- STi$_2$ in Pnnm: a learned potential, quasi-harmonic to first order, on a structure that the potential relaxed and DFT didn't thermal expansion along c at 300 K by a learned potential 9.5 10⁻⁶/K; vs measured: STi2 (η): linear thermal expansion coefficient = 10.5 10⁻⁶/K (293 K)
- MoPt$_3$Si$_4$ in Pnma: a learned potential, quasi-harmonic to first order, on a structure that the potential relaxed and DFT didn't thermal expansion along c at 300 K by a learned potential 9.3 10⁻⁶/K
- B$_4$Cr in Pnnm: a learned potential, quasi-harmonic to first order, on a structure that the potential relaxed and DFT didn't thermal expansion along c at 300 K by a learned potential 5.8 10⁻⁶/K